bulk GaP (F-43m) in which 1.56% of the gallium sites are occupied by zinc (impurity density 3.9×10²⁰ cm⁻³) (regularly spaced neutral dopants, constrained to the pristine r2SCAN cell, no SO coupling) was studied in LAK on r2SCAN geometries (remark: the same calculation in HSE06 missed its lab check), where its calculated bandgap shift upon doping, measured between the host-like band edges equals -0.031 eV.
The reaction O-Ta(NMe2)4* + H2O → O-Ta(NMe2)3(OH)* + HNMe2 (co-reactant's ligand exchange; following O-H* + Ta(NMe2)5 → O-Ta(NMe2)4* + HNMe2; the grafted Ta is bonded to one O and one OH of the surface) on a-Ta2O5 with 4.7 OH/nm² (cell cross-section 1.27 nm² parallel to the surface) was studied in transition-state theory on ωB97M-V//r2SCAN+rVV10 (remark: r2SCAN+rVV10 missed its lab check on barriers; a barrierless path may exist; one patch of a glass that a learned potential made; the products lie above the transition state), where its log10 of the rate in s⁻¹ per unoccupied site for gas-phase reactant at 1 Torr crossing the barrier at 100 °C equals 2.0, its log10 of the rate in s⁻¹ per unoccupied site for gas-phase reactant at 1 Torr crossing the barrier at 200 °C equals 1.9, its log10 of the rate in s⁻¹ per unoccupied site for gas-phase reactant at 1 Torr crossing the barrier at 300 °C equals 1.9 and its log10 of the rate in s⁻¹ per unoccupied site for gas-phase reactant at 1 Torr crossing the barrier at 400 °C equals 1.9.
An O atom (bonded to 3 Ga; 3.05 Å from the defect) at an O vacancy holding two H (charge +2; as one H on metal and a hydroxyl; the missing O was bonded to 3 Ga; nearest metals Ga at 1.8 Å, Ga at 1.9 Å, Ga at 2.3 Å, Ga at 3.0 Å and Ga at 3.7 Å) in am-Ga2O3 was studied in HSE06 on r2SCAN geometries (remark: such values missed their lab check; a learned potential made the glass), where its NQCC C_Q for ¹⁷O equals 6.42 MHz.
Ta diffusion along the Σ7 (321)[-111] symmetric tilt grain boundary in fcc Rh was studied in PBEsol (remark: the same calculation in r2SCAN missed its lab check), where its segregation energy relative to the most stable site in bulk Rh (negative = favourable) equals -0.11 eV.